Simulation summary

Within PBEsol, InScN2 (P3m1) (remark: doubtful) is found to have a hole mass (harmonic mean over directions) of 0.567 m_e.
SiGe5 (I-4m2, no. 119) was studied in GFN1-xTB (tight binding) (remark: without LO-TO splitting), where its top optical phonon equals 315 cm-1.
LaBiFe2O6 (P4/mmm, no. 123) was studied in PBEsol, where its lattice constant a equals 3.807 Å, its lattice constant c equals 7.612 Å, its density equals 8.362 g/cm³ and its mean distance to the nearest neighbour equals 2.059 Å.
SrSnBi2 (I4/mmm) was studied in PET-OMAD-S (machine-learned potential), where its volume equals 30 Å³/atom.
Within PBE, ErCuAs2 (P4/nmm) (remark: not the ground state; doubtful) is found to have a spin polarisation near the Fermi level of -78.58 %.
K2PbSnBr6 (P4/m) (at 4 GPa) was studied in SevenNet-l3i5 (machine-learned potential), where its volume equals 33 Å³/atom.
Within PET-OMat-S (machine-learned potential), K4CuCrS4 (I222, no. 23) is found to have a lowest optical phonon at the zone centre (negative if imaginary) of 53.40 cm⁻¹.
ordered PbZr0.5Hf0.5O3 (Fm-3m, no. 225) was studied in r²SCAN, where its mean electron mass equals 0.29 m_e.